DFT results

Calculations on a Pd-for-Pt substitution in RhPt<sub>3</sub> (space group #221) (8.33% Pd) with DFT-HSE06 yield a density of electronic states g(E) within roughly 0.4 eV on either side of the Fermi level of 1.226 states/eV per atom. With TPSS, we obtain for a Zn-for-Ti substitution in A15 Ti<sub>3</sub>Ir (16.7% Zn) a density of electronic states g(E) within roughly 0.4 eV on either side of the Fermi level of 1.067 states/eV per atom. Calculations on Co substituting for Al (site 2 of 2) in Al4Zr2C5 (space group C2/m) (1 in 12) with r2SCAN+rVV10 yield a density of electronic states g(E) within roughly 0.4 eV on either side of the Fermi level of 0.225 states/eV per atom, a spin polarisation near the Fermi level of 4.69 %, a M<sub>tot</sub> per cell of 2.486 μB and a highest spin moment of any atom of 1.899 μB. Calculations on a neutral Fe vacancy (site 2 of 3) in Sc2HfFe9 (space group R-3m) (36-atom cell) with optPBE-vdW yield a density of electronic states g(E) within roughly 0.4 eV on either side of the Fermi level of 1.061 states/eV per atom, a spin polarisation near the Fermi level of -5.71 %, a M<sub>tot</sub> per cell of 34.38 μB and a highest spin moment of any atom of 1.703 μB.